Simulation summary

Formula; Symmetry; System; Functional; Remark; Result
4H-SiC; -; oxygen substituting for carbon neighboring the oxygen interstitial (O_C–O_i), 4H polytype, charge 0, C1 but nearly Cs symmetry, local vibrational mode: the 3rd highest of 3, mostly of atoms other than the defect's O and O, in a phonon gap; r²SCAN; -; "share of the mode's kinetic energy (on a Si 1.61 Å from the defect's O, the higher in share of 2 such) 0.14; share of the mode's kinetic energy (on a Si 1.62 Å from the defect's O, the higher in share of 2 such) 0.13; share of the mode's kinetic energy (on a Si 1.61 Å from the defect's O, the lower in share of 2 such) 0.10; share of the mode's kinetic energy (on a Si 1.62 Å from the defect's O, the lower in share of 2 such) 0.09"
baddeleyite-type HfO2; -; titanium substituting for hafnium neighboring the hydrogen interstitial (Ti_Hf–H_i), charge +1, C1 symmetry, local vibrational mode: the 2nd highest of 2, a bend or wag of H across its bond to O; r²SCAN; -; share of the mode's kinetic energy (on the defect's H) 0.94
Si; -; nitrogen interstitial neighboring the nitrogen interstitial (N_i–N_i), charge 0, C2h symmetry, local vibrational mode: the 5th highest of 8, mostly of atoms other than the defect's N and N; r²SCAN; -; "share of the mode's kinetic energy (on a Si 1.73 Å from the defect's N, the highest in share of 4 such) 0.39; share of the mode's kinetic energy (on a Si 1.73 Å from the defect's N, the 2nd highest in share of 4 such) 0.39; share of the mode's kinetic energy (on a Si 1.73 Å from the defect's N, the 3rd highest in share of 4 such) 0.04; share of the mode's kinetic energy (on a Si 1.73 Å from the defect's N, the 4th highest in share of 4 such) 0.04; share of the mode's kinetic energy (on one of the defect's two N) 0.03; share of the mode's kinetic energy (on the other of the defect's two N) 0.03"
alpha-quartz SiO2; P3221; carbon substituting for oxygen neighboring zirconium substituting for silicon (C_O–Zr_Si), charge +2, C1 symmetry, local vibrational mode: the only one, mainly a stretch of O-C; r²SCAN; -; "share of the mode's kinetic energy (on the defect's C) 0.62; share of the mode's kinetic energy (on an O 1.27 Å from the defect's C) 0.37; angle of the motion from the c axis (for the defect's C) 41 degrees"
beta-Si3N4; P63/m; germanium substituting for silicon neighboring a silicon-on-nitrogen antisite (Ge_Si–Si_N), charge +3, Cs symmetry, local vibrational mode: the 2nd highest of 4, mostly of atoms other than the defect's Si, in a phonon gap; r²SCAN; -; "share of the mode's kinetic energy (on an N 1.74 Å from the defect's Si, the higher in share of 2 such) 0.22; share of the mode's kinetic energy (on an N 1.74 Å from the defect's Si, the lower in share of 2 such) 0.17; share of the mode's kinetic energy (on a nearby N) 0.13; share of the mode's kinetic energy (on an N 1.85 Å from the defect's Si) 0.05; share of the mode's kinetic energy (on the defect's Si) 0.04"
alpha-Al2O3; -; carbon substituting for oxygen neighboring carbon substituting for oxygen (C_O–C_O), charge -1, C1 symmetry, local vibrational mode: the highest of 2; r²SCAN; -; "share of the mode's kinetic energy (on the other of the defect's two C) 0.70; share of the mode's kinetic energy (on an Al 1.92 Å from the defect's C) 0.08; share of the mode's kinetic energy (on one of the defect's two C) 0.07; share of the mode's kinetic energy (on an Al 1.91 Å from the defect's C) 0.04; angle of the motion from the c axis (for the other of the defect's two C) 47 degrees"
monoclinic Ga2O3; -; hydrogen interstitial neighboring the hydrogen interstitial (H_i–H_i), charge 0, Cs symmetry, local vibrational mode: the highest of 4, mainly a stretch of H-H; r²SCAN; the structure may be metastable in r2SCAN; "share of the mode's kinetic energy (on the other of the defect's two H) 0.50; share of the mode's kinetic energy (on one of the defect's two H) 0.50"
GaN; -; fluorine interstitial neighboring the hydrogen interstitial (F_i–H_i), charge 0, Cs symmetry, local vibrational mode: the 6th highest of 8, in a phonon gap; r²SCAN; -; "share of the mode's kinetic energy (on an N 1.01 Å from the defect's H) 0.56; share of the mode's kinetic energy (on the defect's H) 0.12; share of the mode's kinetic energy (on a nearby Ga) 0.06"
ordered Hf0.5Zr0.5O2; Pc; gallium substituting for hafnium neighboring the hydrogen interstitial (Ga_Hf–H_i), polar orthorhombic phase, Hf and Zr in alternate (001) planes, charge -2, C1 symmetry, local vibrational mode: the 2nd highest of 3; r²SCAN; the structure may be metastable in r2SCAN; share of the mode's kinetic energy (on the defect's H) 0.97
InGaZnO4; P2/m; interstitial H, Ga and Zn ordered in rows, charge +1, C1 but nearly Cs symmetry, local vibrational mode: the 2nd highest of 3, a bend or wag of H across its bond to O; r²SCAN; -; "share of the mode's kinetic energy (on the defect's H) 0.90; share of the mode's kinetic energy (on an O 0.97 Å from the defect's H) 0.05"